First-principles data

1. LiYPdGe in F-43m: PBEsol elastic modulus C44 56.60 GPa, ν_VRH 0.308, polycrystalline longitudinal elastic wave velocity v_l 4.753 km s⁻¹, isotropic aggregate V_S 2.503 km s⁻¹, Debye characteristic temperature from elastic data 326.1 K
2. sodium barium phosphide (Na2BaP2) in I4/mmm, no. 139: PET-MAD-S 1.6 (machine-learned potential) elastic modulus C44 32.11 GPa, ν_VRH 0.170, polycrystalline longitudinal elastic wave velocity v_l 4.935 km s⁻¹, isotropic aggregate V_S 3.113 km s⁻¹, Debye characteristic temperature from elastic data 350.4 K
3. rubidium potassium scandium bromide (RbK2ScBr6) in R3, no. 146: MACE-MPA-0 (machine-learned potential) elastic modulus C44 5.72 GPa, ν_VRH 0.327, polycrystalline longitudinal elastic wave velocity v_l 2.502 km s⁻¹, isotropic aggregate V_S 1.268 km s⁻¹, Debye characteristic temperature from elastic data 124.1 K
4. ordered Lu2TiMg0.5Zn0.5N in I4/mmm, no. 139: MACE-MPA-0 (machine-learned potential) elastic modulus C44 69.61 GPa, ν_VRH 0.250, polycrystalline longitudinal elastic wave velocity v_l 4.723 km s⁻¹, isotropic aggregate V_S 2.726 km s⁻¹, Debye characteristic temperature from elastic data 341.3 K